wurtzite AlSb (P6$_3$mc) by PET-OMat-S (machine-learned potential) => K$_0$ 47 GPa [observed: AlSb (zincblende, F-43m): bulk modulus = 59 GPa]
HfTaNb$_2$N$_4$ (P2/m) by DFT-PBE => mean atomic volume 11.0 Å^3/atom
Al$_4$PSb$_3$ (Pmm2) by revPBE+D3 => electron effective mass 0.22 m_0
ZnCdTe2 (P-4m2) by r2SCANh => calculated bandgap 1.75 eV
BN, ultrathin sheet by DFT-HSE06 => IP 6.58 eV
HgZnS$_2$ (P6$_3$mc), on the lattice of HgZnSe2 by Stillinger-Weber (force field) => K$_0$ 54 GPa
Heusler TmAu$_2$In (Fm$\bar{3}$m) by PW91 => mean density of states in a window of roughly ±0.2 eV centred on E$_F$ 3.306 states/eV per atom, Fermi velocity averaged over the Fermi surface 1.251 10⁵ m/s, degree of spin polarisation around E$_F$ -86.46 %, largest single-site spin moment (m$_{max}$) 1.329 Bohr magnetons
HfRu$_3$AlN$_3$ (P$\bar{6}$m2) by DFT-r2SCAN => mean density of states in a window of roughly ±0.4 eV centred on E$_F$ 0.447 states/eV per atom